Calculated properties

Within LDA, the (110) L10 CoNi surface (10.3 Å film) is found to have a density of states N(E) averaged over approximately E_F ± 0.2 eV of 1.298 states/eV per atom and a highest spin moment of any atom of 1.837 Bohr magnetons.

Within GGA-PBEsol, a film, in (0001) orientation, of Pt2Rh (about 14 Å thick ({111} on the underlying cubic axes), with Ir for the outermost Pt) is found to have a density of states N(E) averaged over approximately E_F ± 0.2 eV of 1.651 states/eV per atom.

ScTaFeCo (space group P4mm) was studied in GGA-PBE, where its density of states N(E) averaged over approximately E_F ± 0.2 eV equals 0.594 states/eV per atom, its average electron speed at the Fermi level equals 3.208 10⁵ m/s, its spin polarization near the Fermi level equals 62.70 % and its highest spin moment of any atom equals 0.849 Bohr magnetons.

The (110) surface of TiVGe4 (space group F222) (4.2 Å film) was studied in r²SCAN, where its density of states N(E) averaged over approximately E_F ± 0.2 eV equals 0.447 states/eV per atom.

Within GGA-PBEsol, Ni2AsBi (space group P-6m2) is found to have a density of states N(E) averaged over approximately E_F ± 0.2 eV of 0.606 states/eV per atom and an average electron speed at the Fermi level of 5.610 10⁵ m/s.

the (100) WMo6 surface (space group C2/m) (9.0 Å film) was studied in revPBE, where its density of states N(E) averaged over approximately E_F ± 0.2 eV equals 0.824 states/eV per atom.

Within GGA-PBE, orthorhombic CrB is found to have a density of states N(E) averaged over approximately E_F ± 0.2 eV of 0.689 states/eV per atom and an average electron speed at the Fermi level of 3.308 10⁵ m/s.

ZnSiPAs (space group R3m) was studied in GGA-PBE, where its density of states N(E) averaged over approximately E_F ± 0.2 eV equals 0.276 states/eV per atom and its average electron speed at the Fermi level equals 4.329 10⁵ m/s.

Within GGA-PBEsol, the (110) β-SrSi2 surface (10.9 Å film) is found to have a density of states N(E) averaged over approximately E_F ± 0.2 eV of 0.385 states/eV per atom.

Within LDA, a film, in (001) orientation, of HfGe2 (about 9 Å thick, with Lu for the outermost Hf) is found to have a density of states N(E) averaged over approximately E_F ± 0.2 eV of 0.474 states/eV per atom.

Cu3Sn (space group P63/mmc) was studied in revPBE+D3(BJ), where its density of states N(E) averaged over approximately E_F ± 0.2 eV equals 0.248 states/eV per atom.

Within GGA-PBE, CaTiO2Te (space group P3m1) is found to have a density of states N(E) averaged over approximately E_F ± 0.2 eV of 0.244 states/eV per atom.

Within vdW-DF-C09, AgCu (space group C2/m) is found to have a density of states N(E) averaged over approximately E_F ± 0.2 eV of 0.290 states/eV per atom and an average electron speed at the Fermi level of 10.16 10⁵ m/s.

Within LDA, the (110) surface of Heusler Co2FeGe (space group Fm-3m) (8.0 Å film) is found to have a density of states N(E) averaged over approximately E_F ± 0.2 eV of 0.676 states/eV per atom, a spin polarization near the Fermi level of -25.20 % and a highest spin moment of any atom of 2.922 Bohr magnetons.

tetragonal WSi2 was studied in LDA, where its density of states N(E) averaged over approximately E_F ± 0.2 eV equals 0.091 states/eV per atom.

Within LDA, an atomically thin sheet of 1T-TaS2 (space group P-3m1) (2 layers) is found to have a density of states N(E) averaged over approximately E_F ± 0.2 eV of 0.478 states/eV per atom.

Within RPBE, the (100) surface of Ag2CuSn (space group Pmmn) (9.4 Å film) is found to have a density of states N(E) averaged over approximately E_F ± 0.2 eV of 0.301 states/eV per atom.

Within GGA-PBE, a film, in (100) orientation, of Fe2Co4Ni (about 10 Å thick (on the ordered crystal's own axes), with Pt for the outermost Co) is found to have a density of states N(E) averaged over approximately E_F ± 0.2 eV of 0.995 states/eV per atom, a spin polarization near the Fermi level of -56.95 % and a highest spin moment of any atom of 2.782 Bohr magnetons.

Within GGA-PBEsol, the (100) ZrTiN surface (space group Pmn21) (4.8 Å film) is found to have a density of states N(E) averaged over approximately E_F ± 0.2 eV of 1.018 states/eV per atom.

Within LDA, MnVO4 (space group Cmmm) is found to have a density of states N(E) averaged over approximately E_F ± 0.2 eV of 0.509 states/eV per atom, a spin polarization near the Fermi level of -33.71 % and a highest spin moment of any atom of 2.444 Bohr magnetons.

Within LDA (VWN), the (110) CsCl-type LiAg surface (13.2 Å film) (remark: doubtful) is found to have a density of states N(E) averaged over approximately E_F ± 0.2 eV of 0.312 states/eV per atom.

the (10-10) CoCu surface (space group P63/mmc) (6.5 Å film) was studied in GGA-PBE, where its density of states N(E) averaged over approximately E_F ± 0.2 eV equals 1.044 states/eV per atom, its spin polarization near the Fermi level equals -69.49 % and its highest spin moment of any atom equals 1.768 Bohr magnetons.

the (100) GaAl surface (space group Cmmm) (18.2 Å film) was studied in BLYP, where its density of states N(E) averaged over approximately E_F ± 0.2 eV equals 0.414 states/eV per atom.

Within r²SCAN, the (11-20) CoNiCu surface (space group P3m1) (3.7 Å film) is found to have a density of states N(E) averaged over approximately E_F ± 0.2 eV of 0.681 states/eV per atom, a spin polarization near the Fermi level of -57.69 % and a highest spin moment of any atom of 2.064 Bohr magnetons.